DFT results

the reaction H2O2* → OOH* + H* on Mo(110) precovered with 1.1 PhMe per nm², 1.75 nm² cell by RPBE//rev-vdW-DF2 (remark: only an estimate, as no saddle converged; a reactant or product has no intact minimum; the clean surface's cell may differ in width; the clean surface's value is doubtful) → transition-state destabilisation relative to the clean surface, both energies referenced to the gas (positive = less stable) 0.09 eV
(CH₃)₂NNH₂* → CH₃N(CH₂)NH₂* + H* on Cp-precovered Rh(111) (1.9 Cp/nm²), periodic surface cell of 1.57 square nanometres by r2SCAN+rVV10//rev-vdW-DF2 (remark: the same calculation in rev-vdW-DF2 missed its lab check on clean surfaces' barriers; the slab's lower magnetic state isn't used; the clean surface's cell may differ in width) → transition-state destabilisation relative to the clean surface, both energies referenced to the gas (positive = less stable) 0.54 eV
step CH₃OH* → CH₂OH* + H* on COD-precovered Ru(0001) (1.3 COD/nm²), 1.59 nm² cell, cod: 1,5-cyclooctadiene by RPBE//rev-vdW-DF2 (remark: the clean surface's cell may differ in width) → transition-state destabilisation relative to the clean surface, both energies referenced to the gas (positive = less stable) 0.23 eV
reaction Ir(EtCp)(chd)* → Ir(cyclo[CH2CHCHCHCHCH])(EtCp)* + H* on Ir(211) precovered with 7.7 CO per nm², 1.82 nm² cell, chd: 1,3-cyclohexadiene by rev-vdW-DF2 (remark: this method missed its lab check on clean surfaces' barriers; the clean surface's value is doubtful) → transition-state destabilisation relative to the clean surface, both energies referenced to the gas (positive = less stable) 2.90 eV